Formula  System  Functional  Remark  BE(Ru 3d5/2) relative to the Fermi edge with single-line experimental calibration [eV]  Binding energy offset of the ruthenium 3d5/2 photoemission peak from the substrate's own peak [eV]  ΔBE_initial(Ru 3d5/2) vs. substrate peak [eV]  Relaxation contribution to the Ru 3d5/2 chemical shift with respect to the substrate peak [eV]
adsorbate-free Ru(0001)  surface Ru atom (bonded to 9 Ru, and to N of the adsorbate; 0.1 Å above the adsorbate-free surface's top heavy atom; one of 3 alike) beside reacted W(NtBu)2(NMe2)2 (split into C10H24N3W (on Ru) and C2H6N (on Ru)), coverage 0.63 per nm²  r²SCAN ΔSCF on r²SCAN+rVV10 geometries  its lab check passed, but had no case like this; other products may be lower  279.86  -0.13  -0.08  -0.05